Calculated properties

the loss of one H atom from adsorbed CH2OH to the Rh(100) surface, leaving CHOH* and H* was studied in r²SCAN+rVV10//rev-vdW-DF2 (remark: not checked against measurements), where its reaction energy E_rxn, non-interacting separate adsorbates equals -0.44 eV.